DFT results

| Crystal | System | Functional | Remark | Result |
|---|---|---|---|---|
| gas-phase reaction WO2F2 → WO2F + F | - | optB88-vdW//PBE0-D3(BJ) | - | enthalpy of reaction at 298 K 606.6 kJ/mol |
| the gas-phase reaction SiH3(NEt2) + HF → SiH2F(NEt2) + H2 | - | CCSD(T)//PBE0-D3(BJ) | - | enthalpy of reaction at 298 K -146.4 kJ/mol |
| gas-phase reaction SbH3 + H2O → SbH2(OH) + H2 | - | PBE0-D3(BJ) | not checked against measurements | enthalpy of reaction at 298 K 24.5 kJ/mol; entropy of reaction, ΔS_rxn (T = 298 K, P = 1 bar) -17 J/(mol K) |
| gas-phase reaction PH2(NEtMe) → PH + HNEtMe | - | r2SCAN-D4//PBE0-D3(BJ) | not checked against measurements | enthalpy of reaction at 298 K 198.6 kJ/mol |
| the gas-phase reaction ScF3 + H2O → ScF2(OH) + HF | - | PBE0-D3(BJ) | not checked against measurements | enthalpy of reaction at 298 K 51.0 kJ/mol; entropy of reaction, ΔS_rxn (T = 298 K, P = 1 bar) 9 J/(mol K) |
| gas-phase ligand-exchange reaction RhCl(CO)2 + AlH3 → RhH(CO)2 + AlH2Cl | - | ωB97M-V//ωB97X-D3(BJ) | not checked against measurements | ΔH_rxn at 298 K -82.6 kJ/mol; Gibbs free energy change for the reaction at 100 °C and 1 bar -91.0 kJ/mol; Gibbs free energy change for the reaction at 200 °C and 1 bar -93.4 kJ/mol; Gibbs free energy change for the reaction at 300 °C and 1 bar -95.9 kJ/mol; Gibbs free energy change for the reaction at 400 °C and 1 bar -98.5 kJ/mol |
| gas-phase reaction CH3CH2CH2CH2CH3 → CH3CH2CH2 + C2H5 | - | ωB97M-V//PBE0-D3(BJ) | - | enthalpy of reaction at 298 K 367.8 kJ/mol |
| gas-phase reaction Al(C2H5)2(MeCp) → Al(C2H5)2 + MeCp | - | ωB97M-V//PBE0-D3(BJ) | not checked against measurements | enthalpy of reaction at 298 K 342.9 kJ/mol |
| gas-phase ligand-exchange reaction SiH2Cl2 + Al(CH3)3 → SiH2ClCH3 + Al(CH3)2Cl | - | CCSD(T)//ωB97X-D3(BJ) | not checked against measurements | ΔH_rxn at 298 K -87.6 kJ/mol |
| gas-phase reaction Sc(acac)3 → Sc(CH3C(O)CHC(CH2)O)(acac) + Hacac | Hacac: acetylacetone (enol), acac: acetylacetonate | PBE0-D3(BJ) | not checked against measurements | enthalpy of reaction at 298 K 275.0 kJ/mol; ΔS_reaction (T = 298 K, P = 1 bar) 186 J/(mol K) |
| the gas-phase reaction GaI3 + NH3 → GaI2(NH2) + HI | - | r2SCAN-D4//PBE0-D3(BJ) | not checked against measurements | enthalpy of reaction at 298 K 79.0 kJ/mol |
| protonolysis reaction BCl3(g) + HI(g) → BCl2I(g) + HCl(g) | - | PW6B95-D3(BJ)//ωB97X-D3(BJ) | - | ΔH_rxn at 298 K 27.7 kJ/mol |
| gas-phase reaction Ru(C2H5)Cp(CO)2 → Ru(C2H5)(CO)2 + Cp | - | rev-vdW-DF2//PBE0-D3(BJ) | not checked against measurements | enthalpy of reaction at 298 K 377.2 kJ/mol |
| gas-phase silylation reaction Al(CH3)2Cl + SiH4 → Al(SiH3)(CH3)2 + HCl | - | CCSD(T)//ωB97X-D3(BJ) | not checked against measurements | ΔH_rxn at 298 K 171.3 kJ/mol |
| gas-phase reaction Al(CH3O)Cl2 → Al(HCHO)Cl + HCl | - | optB88-vdW//PBE0-D3(BJ) | not checked against measurements | enthalpy of reaction at 298 K 359.9 kJ/mol |
| vapor-phase conversion of Rh(acac)(CO) into RhH(CH3O)(acac)(CO) by oxidative addition of CH3OH | acac: acetylacetonate | PW6B95-D3(BJ)//ωB97X-D3(BJ) | the same calculation in ωB97M-V missed its lab check on transition metals' reaction enthalpies; a species has a lower, rearranged form | ΔH_rxn at 298 K -21.6 kJ/mol |
| gas-phase reaction Al(N(CH3)2)F2 → Al(CH3NCH2)F + HF | - | optB88-vdW//PBE0-D3(BJ) | not checked against measurements | enthalpy of reaction at 298 K 350.9 kJ/mol |
| gas-phase reaction TiI4 + H2O → TiI3(OH) + HI | - | PBE0-D3(BJ) | not checked against measurements | enthalpy of reaction at 298 K 9.9 kJ/mol; entropy of reaction, ΔS_rxn (T = 298 K, P = 1 bar) 40 J/(mol K) |
| gas-phase abstraction from MoO2Br2 by atomic hydrogen to form MoO2Br and HBr | - | CCSD(T)//ωB97X-D3(BJ) | the same calculation in ωB97M-V missed its lab check on transition metals' reaction enthalpies | ΔH_rxn at 298 K -14.7 kJ/mol |
| the gas-phase ligand exchange Cu(Me-amd) + AlCl3 → CuCl + Al(Me-amd)Cl2 | Me-amd: N,N'-dimethylacetamidinate | PBE0-D3(BJ)//ωB97X-D3(BJ) | not checked against measurements | ΔH_rxn at 298 K -147.6 kJ/mol |
| gas-phase reaction Al(CH3CH(CH3)O)(CH3)2 + cyclo[OSiH2OSiH2OSiH2] → Al(OSiH2OSiH2OSiH2OCH(CH3)2)(CH3)2 | second reactant: a molecular model of a siloxane ring of three Si; surface modeled: silica | PBE0-D3(BJ)//ωB97X-D3(BJ) | not checked against measurements; the new group bends back onto the metal, which a surface may not allow; the bond is only partly broken in the product | ΔH_rxn at 298 K -123.0 kJ/mol |
| the gas-phase oxidative addition Ru(CO)3 + CH3OH → RuH(CH3O)(CO)3 | - | r2SCAN-D4//ωB97X-D3(BJ) | the same calculation in ωB97M-V missed its lab check on transition metals' reaction enthalpies | ΔH_rxn at 298 K -134.6 kJ/mol |
| the gas-phase protolysis AlCl3 + HN(CH3)2 → Al(N(CH3)2)Cl2 + HCl | - | ωB97M-V//ωB97X-D3(BJ) | - | ΔH_rxn at 298 K 50.3 kJ/mol; Gibbs free energy change for the reaction at 100 °C and 1 bar 57.7 kJ/mol; Gibbs free energy change for the reaction at 200 °C and 1 bar 59.8 kJ/mol; Gibbs free energy change for the reaction at 300 °C and 1 bar 61.8 kJ/mol; Gibbs free energy change for the reaction at 400 °C and 1 bar 63.6 kJ/mol |
| the gas-phase ligand exchange MoO2Br2 + BCl3 → MoO2BrCl + BBrCl2 | - | CCSD(T)//ωB97X-D3(BJ) | not checked against measurements | ΔH_rxn at 298 K 16.7 kJ/mol |
| gas-phase reaction Al(CH3CH(CH2)CH3)2Br → AlBr + CH3CH(CH3)CH2CH2CH(CH3)CH3 | - | r2SCAN-D4//PBE0-D3(BJ) | not checked against measurements | enthalpy of reaction at 298 K 111.3 kJ/mol |
| formation of Al(SiCl2F)F2 from AlF3 and SiCl2 via gas-phase insertion | - | CCSD(T)//ωB97X-D3(BJ) | - | ΔH_rxn at 298 K -102.7 kJ/mol |
| gas-phase reaction Al(N(CH3)2)I2 → AlHI2 + CH3NCH2 | - | optB88-vdW//PBE0-D3(BJ) | not checked against measurements | enthalpy of reaction at 298 K 173.2 kJ/mol |
| gas-phase reaction NCCHO → HCN + CO | - | r2SCAN-D4//PBE0-D3(BJ) | not checked against measurements | enthalpy of reaction at 298 K 3.0 kJ/mol |
| the gas-phase reaction GeH3(NEtMe) → GeH3(NHMe) + C2H4 | - | ωB97M-V//PBE0-D3(BJ) | not checked against measurements | enthalpy of reaction at 298 K 77.3 kJ/mol; Gibbs free energy of reaction at 298 K and 1 bar 29 kJ/mol; Gibbs free energy of reaction at 500 K and 1 bar -5 kJ/mol; Gibbs free energy of reaction at 700 K and 1 bar -38 kJ/mol |
| gas-phase reaction Al(CH3CH(CH2)CH3)2(Me-amd) → Al(CH3NC(CH2)NCH3)(CH3CH(CH2)CH3) + CH3CH(CH3)CH3 | Me-amd: N,N'-dimethylacetamidinate | CCSD(T)//PBE0-D3(BJ) | not checked against measurements | enthalpy of reaction at 298 K 129.4 kJ/mol |
| gas-phase reaction MoOBr3 + SiH4 → Mo(O)HBr2 + SiH3Br | - | ωB97M(2)//PBE0-D3(BJ) | not checked against measurements | enthalpy of reaction at 298 K 24.9 kJ/mol |
| gas-phase oxidative addition RhCp(CO) + HCl → RhHCpCl(CO) | - | CCSD(T)//ωB97X-D3(BJ) | the same calculation in ωB97M-V missed its lab check on transition metals' reaction enthalpies | ΔH_rxn at 298 K -159.5 kJ/mol |